amorphous phase of Sc$_2$O$_3$, one H2 molecule, at one cell's bottleneck, in a ring of 4 Sc and 4 O atoms, centred 1.71 Å from the nearest atom of the undisturbed glass, closest contact H to O 1.76 Å
functional: r2SCAN+rVV10
remark: a learned potential made the glass; for the intact gas, which may also react with the glass
length of the hop over the barrier: 4.1 Å
largest net move of an atom of the glass in the hop over the barrier: 0.8 Å
barrier of that single hop from its shallower side (at coarser settings): 0.66 eV
barrier of that single hop from its deeper side (at coarser settings): 1.04 eV

protolysis of Rh(C4H6)Cp with CH$_3$CH$_2$OH in the gas phase, yielding Rh(CH$_2$CHCHCH$_2$)(CH$_3$CH$_2$O) + CpH
functional: transition-state theory with Eckart tunneling on PBE0-D3(BJ)//ωB97X-D3(BJ)
remark: the same calculation in ωB97M-V missed its lab check on rates
log10 of the rate constant in cm³ molecule⁻¹ s⁻¹ (100 °C, high-pressure limit): -33.2
log10 of the rate constant in cm³ molecule⁻¹ s⁻¹ (200 °C, high-pressure limit): -28.9
log10 of the rate constant in cm³ molecule⁻¹ s⁻¹ (300 °C, high-pressure limit): -26.4
log10 of the rate constant in cm³ molecule⁻¹ s⁻¹ (400 °C, high-pressure limit): -24.6

amorphous SiO$_2$ with a surface OH concentration of 4.1 × 10¹⁴ cm⁻², etch step (*O)2Si(OH)2 + HF(g) + HF(g) → (*O)SiF(OH)2 + *OH + HF(g) (HF breaking the Si-O back bond, with a second HF as the proton's relay), at a site where one Si atom starts bonded to O at 1.60, O at 1.63, O at 1.64, O at 1.64 Å, 1.45 nm² cell
functional: ωB97M-V//r2SCAN+rVV10 with a CCSD(T) cluster correction
remark: not checked against measurements; a better way to the gas may need less; one patch of a glass that a learned potential made; one site of one small amorphous model; the surface is metastable, as it has a lower form
desorption energy of the gaseous product: 0.25 eV

hexagonal Ru (space group P6$_3$/mmc), randomly distributed substitutional Sb on Ru sites, 3.1 per 100 lattice sites, atoms at rest, averaged over directions
functional: r2SCAN + Kubo-Greenwood on PBEsol geometries
residual resistivity: 26.6 μΩ cm
residual resistivity per defect concentration: 8.5 μΩ cm per % of sites

Al(CH$_3$) on RuAl(110) with mixed Al/Ru termination, 1.01 nm² cell
functional: optB88-vdW//rev-vdW-DF2
remark: not checked against measurements; a forced packing, past saturation
mean formation energy per adsorbate (10.9 per nm², against Al(s), CH4(g) and H2(g)): -0.57 eV
mean formation energy per adsorbate (11.8 per nm², against Al(s), CH4(g) and H2(g)): -0.26 eV

amorphous In-Ga-Zn oxide (In:Ga:Zn = 5:1:6), Zn atom (neighbours O at 1.92, 1.94, 2.00 and 2.03 Å; nearest metal Zn at 3.05 Å), defect-free, quenched sample 5
functional: LAK ΔSCF on r2SCAN geometries
remark: not checked against measurements; a learned potential made the glass
core-level Zn 2p binding-energy shift (relative to its element's mean in the defect-free film): -0.43 eV

perovskite cell of 8 SrTiO$_3$ units with 4 of its strontium atoms replaced by barium, one quasi-random cell, (111) film clamped to the lattice of SrRuO3, space group Cc, pseudocubic axes a ≤ b ≤ c
functional: DFT (LDA)
remark: not checked against measurements; for one orientation of the dopants
lattice constant a: 3.883 Å
lattice constant b: 3.883 Å
lattice constant c: 3.885 Å
volume per formula unit: 58.58 Å³
mean bond angle at the anions that join octahedra: 177.0 degrees
largest deviation of a cell angle from 90°: 0.6 degrees

clean Pt(111) single-crystal surface, ordered monolayer of the phosphonic acid C18H39O3P (R-PO(OH)2 → RPO3H* + ½ H2, R = octadecyl)
functional: r2SCAN+rVV10 on rev-vdW-DF2 geometries
remark: this kind of calculation missed its lab check; at one density or more, includes a rearrangement of the surface
packing density with the lowest energy per molecule (out of 3.75, 4.28 and 5): 3.75 molecules/nm²

SiHI$_2$/IrSi(011) (b < a < c setting, Si-terminated) with 5.1 F/nm² preadsorbed, 1.57 nm² cell
functional: rev-vdW-DF2
remark: this method missed its lab check on clean surfaces
formation energy (against HI(g), SiH4(g) and H2(g)): -3.38 eV

SiH$_2$I$_2$ adsorbate on tetragonal WSi$_2$(112) (Si termination) precovered with CH$_3$ at 4.8 nm⁻², 1.24 nm² cell
functional: rev-vdW-DF2
longest I-Si bond length within the adsorbate: 2.46 Å
Si-H bond length within the adsorbate: 1.49 Å

a-InGaZnO (In:Ga:Zn = 10:1:1), In atom (neighbours O at 2.12, 2.13, 2.13 and 2.15 Å; H at 1.95 Å; nearest metal In at 3.33 Å; 1.95 Å from the defect) at an O vacancy holding one H (charge +1; as H on metal; the missing O was bonded to 4 In; nearest metals In at 2.1 Å, In at 2.1 Å, In at 2.5 Å, In at 2.9 Å and Zn at 3.7 Å)
functional: LAK ΔSCF on r2SCAN geometries
remark: not checked against measurements; a learned potential made the glass; without the cell's charged background, about 0.2 eV higher per unit of positive charge
core-level In 3d binding-energy shift (relative to its element's mean in the defect-free film): 0.42 eV

amorphous In-Zn oxide (In:Zn = 1:5), Zn atom (bonded to 4 O; 3.66 Å from the defect) at an O vacancy (charge 0; the missing O was bonded to 1 In and 3 Zn; nearest metals Zn at 1.6 Å, Zn at 2.1 Å, Zn at 2.3 Å, In at 2.6 Å and Zn at 3.3 Å)
functional: HSE06 on r2SCAN geometries
remark: such values missed their lab check; a learned potential made the glass
quadrupole coupling C_Q of ⁶⁷Zn: 17.0 MHz

a-GaZnO (Ga:Zn = 5:1), O atom (bonded to 3 Ga; 2.63 Å from the defect) at interstitial H (charge -1; as H on metal; nearest metals Ga at 1.5 Å, Ga at 2.4 Å, Ga at 2.6 Å, Ga at 3.0 Å and Ga at 3.1 Å)
functional: HSE06 on r2SCAN geometries
remark: such values missed their lab check; a learned potential made the glass; usually not the lowest form at this charge
quadrupole coupling C_Q of ¹⁷O: 6.00 MHz

the reaction CH2CHCH* → CHCHCH* + H* on Ir(100)
functional: rev-vdW-DF2
remark: this method missed its lab check
activation barrier from the adsorbed reactant: 0.08 eV

cubic Ta (space group Im-3m), Li solute
functional: optB86b-vdW on r2SCAN geometries
remark: the same calculation in r2SCAN missed its lab check; this route is in doubt
equilibrium activation energy of diffusion as an interstitial, from its most stable site: 2.47 eV

AlH(CH3)I adsorbed on Al/Cu-terminated η2-CuAl(001) (axes b < c < a)
functional: rev-vdW-DF2
Al-H bond length within the adsorbate: 1.78 Å
Al-I bond length within the adsorbate: 2.74 Å

gaseous InMe2(OPh), name: dimethyl(phenoxo)indium
functional: G0W0@ωB97X-D3(BJ)//ωB97X-D3(BJ)
binding energy of occupied level 1 (counted from the highest, with levels of like energy grouped): 7.8 eV

the reactant complex of the gas-phase protolysis InF3 + HN(CH3)2 → In(N(CH3)2)F2 + HF, singlet
functional: ωB97X-D3(BJ)
In-F distance (bond that the reaction breaks): 1.95 Å
In-F Mayer bond order (bond that the reaction breaks): 0.82
H-N distance (bond that the reaction breaks): 1.02 Å
H-N Mayer bond order (bond that the reaction breaks): 0.95
In-N distance (bond that the reaction forms): 2.23 Å
In-N Mayer bond order (bond that the reaction forms): 0.45

a-InZnO (In:Zn = 2:1), O atom (bonded to 2 In and 3 Zn at 1.95 to 2.64 Å), defect-free, quenched sample 4
functional: DFT-r2SCAN
remark: such values missed their lab check; a learned potential made the glass
quadrupole coupling C_Q of ¹⁷O: 1.84 MHz
field-gradient asymmetry η: 0.80

isolated Sn adatom at a close-packed step edge of Rh(100)
functional: DFT-PBEsol
remark: the same calculation in r2SCAN+rVV10 missed its lab check on metal adatoms
adsorption energy at the step's foot, from the free atom (negative if bound): -6.075 eV

sapphire (Al$_2$O$_3$), $\mathrm{Be_{Al}}$ center, charge 0, spin 1/2, about C1 symmetry, nucleus: Be with 3 O at 1.59 to 1.61 Å, part of the defect, 2.74 Å from the atom with the most spin
functional: r2SCAN on HSE06 geometries
isotropic ⁹Be hyperfine coupling a: 0.28 MHz
axial ⁹Be hyperfine coupling b (A∥ = a + 2b): -0.38 MHz
quadrupole coupling eQVzz/h of ⁹Be: 1.90 MHz
net spin on the atom (in its Voronoi cell): -0.002 electrons

InAlP2 (P-4m2) with Zn on 6.25% of the Al sites (6.8×10²⁰ cm⁻³), ordered alloy, periodic array of neutral dopants, at the undoped r2SCAN lattice
functional: DFT-r2SCAN
remark: not checked against measurements
mean linear lattice strain if the cell were freed: -0.012 %
lattice strain along c if the cell were freed: 0.131 %
lattice strain perpendicular to c if the cell were freed: -0.084 %
linear lattice strain per dopant density: -0.18 Å³
computed change in the band gap from the dopants' lattice strain alone: -0.008 eV

C (space group Fd-3m), Be on C's site next to O on C's site, charge -1, Cs symmetry
functional: PBEsol at r2SCAN's lattice
mean distance from O to 2 C neighbours (for the defect's O): 1.459 Å
bond length Be-O (at the defect): 1.614 Å

otherwise saturated H/Si(001)-(2×1) surface, reaction GeH3SiH3(g) → GeH2SiH3* + H* (dissociative adsorption) at the two atoms of one dimer (bare Si and bare Si), 2.36 nm² cell
functional: transition-state theory on r2SCAN+rVV10
remark: this method missed its lab check on barriers
log10 of the rate constant of crossing the barrier in s⁻¹ (from the adsorbed state, 800 °C): 11.4
log10 of the rate constant of crossing the barrier in s⁻¹ (from the adsorbed state, 1000 °C): 11.6